gaseous CH2FCl, name: chlorofluoromethane; ωB97M-V without VV10//ωB97X-D3(BJ); permanent electric dipole moment 1.80 D; electronic contribution to the mean static polarizability 4.56 Å³
the reaction SiHCl3* → SiHCl2* + Cl* on Ir(111); RPBE//rev-vdW-DF2 (remark: it probably has a faster way to split; the saddle is mainly another motion than the bond's breaking; the reactant is unbound in this method, so this means little); activation barrier relative to the adsorbed reactant 0.97 eV
rs-Ga0.75Sc0.25N with 8.33 cation% Y, zero stress, one Ga32Sc12Y4N48 special quasirandom structure (SQS); r2SCAN+rVV10; average AIM (Bader) charge of Ga 1.68 e; average AIM (Bader) charge of Sc 1.92 e; average AIM (Bader) charge of Y 2.00 e; average AIM (Bader) charge of N -1.77 e
gaseous ReO(NMe2)⁺, quartet, cation of: (dimethylamido)oxorhenium; ωB97X-D3(BJ); energy of zero-point vibrations 2.331 eV
homogeneous gas-phase protolytic reaction between WCl6 and CH3OH producing W(CH3O)Cl5 and HCl; ωB97X-D3(BJ); reacting W-Cl bond length in reactant 1 2.27 Å; Mayer bond order of the first reactant's reacting tungsten–chlorine bond 1.17; q(W) (Hirshfeld, reactant 1) 0.57 e; reacting H-O bond distance in reactant 2 0.96 Å; H-O Mayer BO (reacting bond, reactant 2) 0.98
amorphous InGaZnO4 quenched at 3 K/ps, Ga atom (bonded to 4 O; to 5 O without the defect; 3.45 Å from the defect) at interstitial H (charge -1; as H on metal; nearest metals In at 1.8 Å, Ga at 2.1 Å, Ga at 2.6 Å, Ga at 2.8 Å and Ga at 2.8 Å); LAK on r2SCAN geometries (remark: such values missed their lab check; a learned potential made the glass; usually not the lowest form at this charge; includes a lasting rearrangement of the glass); C_Q(⁷¹Ga) -20.0 MHz
isolated neutral Co–Sr atom pair, lowest-lying state found, rV(r)/(Z_1Z_2) in atomic units; scalar-relativistic r2SCAN (remark: not checked against measurements; r2SCAN's free Co atom has a configuration that isn't the lowest in CCSD(T)); screening function φ(1.5 Å) 0.000702; screening function φ(1.6 Å) 0.000396; screening function φ(1.8 Å) 0.000114; screening function φ(2 Å) -5.9e-05; screening function φ(2.2 Å) -0.000124
amorphous multicomponent oxide with In, Ga and Zn cations in a mole ratio of 1:1:4, O atom (bonded to 1 In and 3 Zn; 3.15 Å from the defect) at an O vacancy holding one H (charge -1; as H on metal; the missing O was bonded to 4 Zn; nearest metals Zn at 1.9 Å, Zn at 2.1 Å, Zn at 2.1 Å, Zn at 2.8 Å and Zn at 3.0 Å); r2SCAN meta-GGA (remark: not checked against measurements; a learned potential made the glass; it may ionize in a larger cell; metals trap two of the electrons, and in HSE06 such forms are almost never as stable as charge +1; without the cell's charged background, about 0.2 eV higher per unit of positive charge; with the core hole its sign may differ); O 1s BE shift (initial state only) vs. mean O BE of the defect-free film -0.17 eV; O 1s binding energy shift without final-state effects, relative to the same atom in the absence of the defect -0.08 eV
cubic CoSi2 (cobalt disilicide) (space group Fm-3m), fluorite structure, equibiaxial tensile strain in the (110) plane, relaxed along the plane normal; RPBE (remark: not checked against measurements; in r2SCAN an instability sets in before the peak); theoretical biaxial strength at the first true-stress peak 17.1 GPa; biaxial engineering strain at peak stress 12.5 %
h-boron nitride, Mn at the B position; r2SCAN+rVV10 with HSE06 band edges (remark: a further charge may be stable; this method missed its lab check); most positive stable charge 1 e
F⁻-mediated Si–Si scission of SiH2(OH)-Si(SiH3)2GeH3 (a cluster representing SiGe) in aqueous medium, associative pathway, 3 additional explicit waters, etchant concentration 1 mol/L; r2SCAN-D4/SMD//B3LYP-D4 (remark: this method missed its lab check); G_rel of the reactant complex (RC) at 25 °C, with the infinitely separated reactants set to zero 13.5 kJ mol⁻¹; relative Gibbs energy of TS1 (Si-F formation, 25 °C, separated reactants taken as zero) 33.5 kJ mol⁻¹; relative free energy ΔG of the adduct IM1 at 25 °C (separated reactants taken as zero) 31.6 kJ mol⁻¹; ΔG of the second intermediate vs. separated reactants (bond broken, new group bound to the center, 25 °C) 14.0 kJ mol⁻¹; G(TS3, H transfer) − G(isolated reactants) at 25 °C 12.9 kJ mol⁻¹; relative Gibbs energy of the post-reaction complex (25 °C, separated reactants as zero) -47.3 kJ mol⁻¹
fluorinated hexagonal La2O3(0001), with 15.0 F per nm²; HSE06 ΔSCF on r2SCAN+rVV10 geometries (remark: its lab check passed, but had no case like this; one of several forms of this termination; the surface is metastable, as it has a lower form; the substrate's O line converged slowly); interior O 1s XPS peak position (ca. 6 Å deep) on a vacuum-referenced binding-energy scale calibrated with one measured line 534.38 eV